First-principles data

hexagonal BN(0001) covered by trigonal CaMg₂N₂(0001) | r2SCAN+rVV10 | work of separation W_sep 0.325 J/m² | shortest interfacial contact distance 2.99 Å | potential step due to the interface dipole 0.706 eV
hexagonal Mg₃BN₃(101̄0) covered by cubic ZrO₂(110) | r2SCAN+rVV10 | work of separation W_sep 1.88 J/m² | shortest interfacial contact distance 1.98 Å | potential step due to the interface dipole 0.741 eV
Fm-3m ThO2(111) on P-3m1 La2O3(0001), fit 3 | r2SCAN+rVV10 | work of separation W_sep 0.982 J/m² | shortest interfacial contact distance 2.36 Å | potential step due to the interface dipole 0.182 eV
cubic BaZrO₃(100) covered by Cu3Au-type PaIr₃(100) | r2SCAN+rVV10 (remark: this method failed a lab check: work of separation) | work of separation W_sep 2.54 J/m²
cubic BaF₂(110) covered by hexagonal BeO(101̄0), fit 2 | r2SCAN+rVV10 | work of separation W_sep 1.14 J/m² | shortest interfacial contact distance 1.74 Å | potential step due to the interface dipole 3.64 eV
tetragonal BaNb₇O₉(001) covered by tetragonal TiAlN₂(110) [rock salt (100)], fit 2 | r2SCAN+rVV10 | work of separation W_sep 2.78 J/m² | shortest interfacial contact distance 1.91 Å | contact potential difference Φ(film) − Φ(substrate) -0.565 eV
tetragonal CuAlS₂(110) covered by rhombohedral RbLuO₂(101̄4) | r2SCAN+rVV10 | work of separation W_sep 0.895 J/m² | shortest interfacial contact distance 1.73 Å | potential step due to the interface dipole -2.16 eV
Pnma GeSe(100) on R-3m B6O(10-11) | r2SCAN+rVV10 | work of separation W_sep 1.90 J/m² | shortest interfacial contact distance 2.01 Å | potential step due to the interface dipole -1.58 eV
rhombohedral RbLuSe₂(101̄4) covered by orthorhombic Ca₂SiO₄(010) | r2SCAN+rVV10 | work of separation W_sep 0.929 J/m² | shortest interfacial contact distance 2.09 Å | potential step due to the interface dipole -0.754 eV
β-WP₂(021) covered by cubic TiN(100), fit 2 | r2SCAN+rVV10 | work of separation W_sep 1.69 J/m² | shortest interfacial contact distance 2.51 Å | contact potential difference Φ(film) − Φ(substrate) -2.37 eV
P-3m1 MgBr2(0001) on R-3m AgScO2(01-12) | r2SCAN+rVV10 | work of separation W_sep 0.322 J/m² | shortest interfacial contact distance 3.17 Å | potential step due to the interface dipole -0.374 eV
TiO₂(110) [P4₂/mnm] covered by hexagonal Si₃N₄(112̄0) | r2SCAN+rVV10 | work of separation W_sep 2.17 J/m² | shortest interfacial contact distance 1.65 Å | potential step due to the interface dipole 1.51 eV
TiN(001) on a C-terminated W₂C(110) (ζ-Fe2N type) substrate | r2SCAN+rVV10 | work of separation W_sep 2.40 J/m² | Wad (capped at 2γ_metal) 2.40 J/m² | angle of contact 69.6 deg | separation between the metal and substrate slabs 2.09 Å
tetragonal CdSnAs₂(100) covered by orthorhombic RuP₂(101) | r2SCAN+rVV10 | work of separation W_sep 1.59 J/m² | shortest interfacial contact distance 2.28 Å | potential step due to the interface dipole 0.260 eV
MAX-phase Zr₂InN(101̄0) covered by hcp Lu(101̄0) | r2SCAN+rVV10 | work of separation W_sep 1.92 J/m² | shortest interfacial contact distance 2.39 Å | contact potential difference Φ(film) − Φ(substrate) -0.171 eV
cubic BaS(100) covered by hexagonal MoS₂(0001) | r2SCAN+rVV10 | work of separation W_sep 0.386 J/m² | shortest interfacial contact distance 3.39 Å | potential step due to the interface dipole 0.558 eV